rev-vdW-DF2 gives the band of the bend of CH bonded to two C and Hf (mixed with the C-C stretch of CH bonded to two C and Hf; skeletal bend at Hf bonded to six C and two O; the 4th highest in wavenumber of 7 such; one mode per cell) at the reacting site after the step O-H* + Hf(MeCp)2Me(OMe) → O-Hf(MeCp)Me(OMe)* + MeCpH on α-cristobalite SiO2(101) with 4.9 single silanols per nm² (1.6 nm² cell) (remark: not checked against measurements; the product may have lower forms) an IR intensity per cell with the field normal to the surface of 0.4 km/mol.